First-principles data

hexagonal WO3 (No. 193), Cl on the O site (Cl_O) (next to 1 W), sublattice concentration 1/18 by DFT-PBEsol (remark: doubtful) → energy of substitution 1.76 eV
La5As4Bi (I4/mmm), neutral La vacancy (next to 5 As and 1 Bi), 30-atom cell, from the pure elements by PET-OMat-S (machine-learned potential) → formation energy 4.94 eV
(100)-oriented BaZn2Si2 surface (No. 139), d_slab = 4.4 Å by DFT-PBEsol → electronic DOS in a window of about ±0.2 eV centered on the Fermi energy 0.377 states/eV per atom
Hf6TiN7 (No. 148), neutral N vacancy (V_N) (next to 5 Hf and 1 Ti), supercell size: 28 atoms by DFT-HSE06 → electronic DOS in a window of about ±0.4 eV centered on the Fermi energy 0.297 states/eV per atom
(311)-oriented L12 Pt3Sn surface, d_slab = 4.8 Å by r²SCAN+D3(BJ)-ATM+SOC (remark: doubtful: it includes the strain energy of another functional's geometry) → E_surf 1.73 J/m2
(11-20)-oriented Ti2GaC surface (No. 166), d_slab = 7.6 Å by DFT (LDA) (remark: doubtful: it includes the strain energy of another functional's geometry) → E_surf 2.76 J/m2
CoNi2Cu3Al6 (No. 65) by DFT-PBEsol → bulk modulus B 155 GPa
YFe2Ge2 (No. 139) by HISS (remark: doubtful: the cells may be in different spin or electronic states, so their differences needn't come from the stated change) → electronic DOS in a window of about ±0.4 eV centered on the Fermi energy 0.314 states/eV per atom, DOS spin polarization near E_F -0.06 %, largest single-site spin moment (m_max) 1.497 Bohr magnetons